Calculated properties

tetragonal Ba2ZrO2Se2 (I4/mmm) | DD-RSH-CAM+SOC | calculated smallest direct gap: 2.875 eV
KLiTlSb (R3m) | CAM-B3LYP | calculated smallest direct gap: 3.084 eV
pyrochlore Ca2Ta2O7, +1% uniaxial strain along [110] | DD-RSH-CAM | calculated smallest direct gap: 4.540 eV
trigonal SiSb4Se7 (P-3m1) | r²SCANh (remark: doubtful) | calculated smallest direct gap: 0.440 eV
triclinic C8H5FN2O6 (P-1) | HSE06+D3(BJ) | calculated smallest direct gap: 3.971 eV
monoclinic Zn4In2AsPN8 (Pm) | rSCAN | calculated smallest direct gap: 1.685 eV
monoclinic RhTeBr (C2/m) | HSE06+D3(BJ) | calculated smallest direct gap: 1.484 eV
monoclinic C8H6N2S6 (P21/c), at 1 GPa | HSE06+D3 | calculated smallest direct gap: 1.320 eV
cubic La2Zr2O7 (Fd-3m), +1% biaxial strain in the (001) plane | SCAN | calculated smallest direct gap: 4.491 eV
monoclinic C4O2Se4 (P21/c), +1.5% biaxial strain in the (010) plane, other dimensions held | HSE06+D3 | calculated smallest direct gap: 3.566 eV | hole mass (harmonic mean over directions): 4.125 m_e | energy relative to the unstrained cell: 0.525 meV/atom | mean in-plane stress, positive in tension: 0.380 GPa
monoclinic InGaAlSb3 (Cm), +1.5% uniaxial strain along [001] | MS-PBEl | calculated smallest direct gap: 0.395 eV
monoclinic BiO2 (C2/c) | DFT (PBEsol) | calculated smallest direct gap: 1.248 eV [measured: optical gap 2.0 eV (monoclinic, powder, UV-Vis diffuse reflectance)]
triclinic Ag3AuHg2O8 (P-1), +2% uniaxial strain along [100] | DFT (r2SCAN) | calculated smallest direct gap: 0.948 eV
rhombohedral Y3ScO6 (R-3), +0.75% biaxial strain in the (10-10) plane | DD-r²SCANH | calculated smallest direct gap: 7.095 eV
rhombohedral BaSrTl2I6 (R3), +4.5% uniaxial strain along [0001] | hybrid DFT (HSE06) | calculated smallest direct gap: 4.162 eV | median energy of the optical transitions: 6.641 eV
NaNCO (R3m), +2.4% biaxial strain in the (0001) plane | DFT (LDA) | calculated smallest direct gap: 4.323 eV
orthorhombic Ba2ZnO3 (Immm), +1% uniaxial strain along [100] | GW (G0W0 from HSE06) | calculated smallest direct gap: 2.291 eV
tetragonal AgNaAl2Te4 (I-4), on the lattice of AgCuAl2Te4 | AM05 | calculated smallest direct gap: 2.174 eV
tetragonal Pb3Sn2Se5 (I4/mmm), +1% biaxial strain in the (001) plane | DFT (r2SCAN) (remark: doubtful: the gap is so narrow that the bands may be crossed or inverted) | calculated smallest direct gap: 0.118 eV
In4GaSb2As3 (Cm), +1% biaxial strain in the (100) plane | hybrid DFT (HSE06) | calculated smallest direct gap: 0.154 eV
10H-ZnS (P63mc) | PBE0 (remark: doubtful: the k-mesh, or the interpolation on it, may be too coarse) | calculated smallest direct gap: 4.059 eV [measured: ZnS (sphalerite, F-43m): band gap 3.6 eV (at Γ)]
SnSi4 (I-4m2), +2% biaxial strain in the (001) plane, other dimensions held | hybrid DFT (HSE06) | calculated smallest direct gap: 0.848 eV
Sr2Li2STeF2 (P4mm) | DFT (LDA) | calculated smallest direct gap: 2.345 eV
orthorhombic Cs3RbOI2 (Immm), +2% biaxial strain in the (001) plane | PBE0 | calculated smallest direct gap: 2.738 eV
monoclinic Mg4Zn3CdSe8 (C2), +3% uniaxial strain along [001] | mBJ | calculated smallest direct gap: 3.097 eV
orthorhombic AgHgSI (Pmma) | hybrid DFT (HSE06) | calculated smallest direct gap: 2.330 eV | hole mass (harmonic mean over directions): 1.300 m_e
rhombohedral ordered W0.5Mo0.5O3 (R3m), -1% biaxial strain in the (0001) plane | MS2 | calculated smallest direct gap: 2.246 eV
trigonal CsLiZrF6 (P312), +3% biaxial strain in the (0001) plane, other dimensions held | GW (G0W0 from r²SCAN) | calculated smallest direct gap: 10.72 eV
rhombohedral Cd7HgS7Se (R3m), +2% uniaxial strain along [0001] | DFT (PBEsol) (remark: doubtful: the gap is so narrow that the bands may be crossed or inverted) | calculated smallest direct gap: 0.079 eV
trigonal Cd4S2SeTe (P3m1) | hybrid DFT (HSE06) | calculated smallest direct gap: 0.839 eV
monoclinic Cd3Zn2Te4Se (Cm), at 6 GPa | optB86b-vdW | calculated smallest direct gap: 0.846 eV
orthorhombic GaAl3P2Sb2 (Amm2), -2% uniaxial strain along [001] | DD-RSH-CAM | calculated smallest direct gap: 1.137 eV